Computed values

[harmonic transition-state theory on rev-vdW-DF2] step in which adsorbed CH₂C(C)CH and adsorbed O react to give adsorbed CHC(C)CH and adsorbed OH on Mo(111) (remark: this method missed its lab check on barriers): log10 of the forward rate constant in s⁻¹ (200 °C, per site at unit coverages) = -2.3, log10 of the forward rate constant in s⁻¹ (300 °C, per site at unit coverages) = 0.4, log10 of the forward rate constant in s⁻¹ (400 °C, per site at unit coverages) = 2.3, log10 of the backward rate constant in s⁻¹ (300 °C, per site at unit coverages) = 3.9
[harmonic transition-state theory on rev-vdW-DF2] elementary step CH₃NC(CH₃)(O)NCH₃* + * → CH₃NC(CH₃)O* + CH₃N* on Rh(111) (remark: this method missed its lab check on barriers): log10 of the forward rate constant in s⁻¹ (200 °C) = 11.3, log10 of the forward rate constant in s⁻¹ (300 °C) = 11.7, log10 of the forward rate constant in s⁻¹ (400 °C) = 12.1, log10 of the backward rate constant in s⁻¹ (300 °C, per site at unit coverages) = -5.5
[harmonic transition-state theory on RPBE//rev-vdW-DF2] step in which adsorbed CCH₂CH₂CH(O)CHC and adsorbed O react to give adsorbed CCH₂CHCH(O)CHC and adsorbed OH on Ru(0001): log10 of the forward rate constant in s⁻¹ (200 °C, per site at unit coverages) = -8.6, log10 of the forward rate constant in s⁻¹ (300 °C, per site at unit coverages) = -4.7, log10 of the forward rate constant in s⁻¹ (400 °C, per site at unit coverages) = -2.0, log10 of the backward rate constant in s⁻¹ (300 °C, per site at unit coverages) = 3.9
[harmonic transition-state theory on rev-vdW-DF2] the reaction Ir(C2H5)Cl2* → Ir(C2H4)Cl2* + H* on Ir(111) (remark: this method missed its lab check on barriers; further bonds break past the saddle): log10 of the forward rate constant in s⁻¹ (200 °C) = 13.0, log10 of the forward rate constant in s⁻¹ (300 °C) = 13.1, log10 of the forward rate constant in s⁻¹ (400 °C) = 13.1, log10 of the backward rate constant in s⁻¹ (300 °C, per site at unit coverages) = 10.0